Calculated properties

Q: What does HISS give for Sn2Zn5S7 (R3m)?
A: The computed band gap E_g is 0.22 eV.

Q: What does r2SCAN meta-GGA give for ScAgCr2O8 (I-4m2) (P = 12 GPa)?
A: The average electron effective mass is 1.31 m_e.

Q: What does SOGGA give for Fe6SiN2 (P-31m) (at 15 GPa)?
A: The electronic DOS in a window of about ±0.2 eV centered on the Fermi energy is 0.966 states/eV per atom, the spin polarization ratio near the Fermi energy is -35.65 % and the largest local magnetic moment (spin contribution) is 1.266 Bohr magnetons.

Q: What does HSE06 hybrid DFT give for beta-PbO2 (P42/mnm) (+1% biaxial strain in the (110) plane, other dimensions held)?
A: The computed band gap E_g is 0.00 eV.
Experimentally, unstrained PbO2 (β, P42/mnm) has an optical gap of 1.7 eV.

Task: estimate the DFT (PBEsol) result for SrSnF6 (R-3).
Answer: volume per atom 20.9 Å³/atom

Task: estimate the HSE06+D3 result for C18H4Cl4As4S4 (P-1) (remark: doubtful: the cells may differ in a second way, such as a distortion that only some of them made, so their differences needn't come from the stated change).
Answer: computed smallest valence-to-conduction band gap at the same k-point 1.590 eV

Task: estimate the HSE06 hybrid DFT result for B2SbAs (P-4m2).
Answer: density 5.783 g cm⁻³, mean nearest-neighbour (NN) spacing 2.156 angstrom, length of lattice vector a 3.536 angstrom, cell length c 15.04 angstrom and mean Sb-site bond distance (CN = 4) 2.222 angstrom

Q: What does r2SCAN meta-GGA give for YTaN2O (P4mm) (at 5 GPa)?
A: The volume per atom is 13.0 Å³/atom.

Q: What does MACE-MPA-0 (machine-learned potential) give for δ-HfN?
A: The polycrystalline longitudinal sound velocity is 5.758 km/s, the speed of sound (shear waves, polycrystal) is 3.061 km/s and the Debye temperature (elastic) is 449.3 K.
In experiments on HfN (Fm-3m), the Debye temperature is 421 K (B1, calorimetric, computed per mole of metal atoms, not per mole of all atoms, low-temperature specific heat).

Q: What does DFT (PBEsol) give for RuNi2Al3 (P4/mmm)?
A: The formation energy per atom is -0.68 eV/atom.

Q: What does HSE06 hybrid DFT give for BiNbO4 (Cmc21) (uniaxial ε_[100] = +2%, ε_⊥ = 0)?
A: The mean nearest-neighbour (NN) spacing is 1.999 angstrom, the shortest Bi–neighbor distance in the first coordination shell is 2.207 angstrom and the longest Bi–X distance (X = first-shell neighbor) is 2.759 angstrom.

Q: What does SevenNet-0+D3(BJ) (machine-learned potential) give for BaPbI (R-3m)?
A: The Voigt–Reuss–Hill shear modulus is 7.28 GPa, the isotropic Young's modulus in the Voigt–Reuss–Hill (VRH) scheme is 18.93 GPa, the single-crystal elastic constant C11 is 45.08 GPa, the single-crystal elastic constant C12 is 26.79 GPa, the single-crystal elastic constant C13 is 7.11 GPa and the single-crystal elastic constant C33 is 11.76 GPa.

Task: estimate the PET-OMat-S (machine-learned potential) result for Lu2NBi (P4/nmm) (P = 8 GPa).
Answer: volume per atom 20.3 Å³/atom

Q: What does PBEsol+SOC give for Co4GeSi (P4/mmm)?
A: The electronic DOS in a window of about ±0.2 eV centered on the Fermi energy is 1.525 states/eV per atom, the largest local magnetic moment (spin contribution) is 0.309 Bohr magnetons and the maximum absolute site-resolved orbital moment m_orb is 0.031 Bohr magnetons.

Q: What does r2SCAN+D3(BJ)-ATM give for C20H8S2 (P21/c) (remark: doubtful)?
A: The directionally averaged hole effective mass (harmonic mean) is 2.692 m_e.

Q: What does PET-MAD-S 1.6 (machine-learned potential) give for Au2GeSe3 (Cc)?
A: The volume per atom is 25.1 Å³/atom.

Task: estimate the vdW-DF-C09 result for CoZn2Ge (P63/mmc).
Answer: electronic DOS in a window of about ±0.2 eV centered on the Fermi energy 0.267 states/eV per atom

Q: What does HSE06+BSE give for Li2UO4 (Cmmm) (remark: doubtful)?
A: The lowest direct exciton binding energy is 1.811 eV.

Task: estimate the r2SCAN meta-GGA result for Zr4LiC2Bi (P-6m2).
Answer: density 6.569 g cm⁻³, mean nearest-neighbour (NN) spacing 2.548 angstrom, length of lattice vector a 3.388 angstrom, cell length c 15.38 angstrom and mean Li-site bond distance (CN = 6) 3.388 angstrom

Task: estimate the HSEsol result for MoMn2Al5 (I4/mmm) (uniaxial ε_[100] = -4.5%, ε_⊥ = 0).
Answer: total magnetic moment per atom 0.82 Bohr magnetons per atom

Task: estimate the DFT (PBEsol) result for Mg4SSe2Te (I-42m).
Answer: average electron effective mass 0.19 m_e

Task: estimate the DFT (PBEsol) result for YVO4 (I41/amd) (biaxially strained by -2% in the (100) plane).
Answer: computed band gap E_g 2.95 eV
In experiments on unstrained YVO4 (I41/amd), the band gap is 3.8 eV.

Task: estimate the HSE06 hybrid DFT result for KOsBr6 (R-3m) (P = 1 GPa).
Answer: largest local magnetic moment (spin contribution) 2.206 Bohr magnetons

Q: What does optB86b-vdW give for Cs2MnI6 (Fm-3m)?
A: The largest local magnetic moment (spin contribution) is 3.270 Bohr magnetons.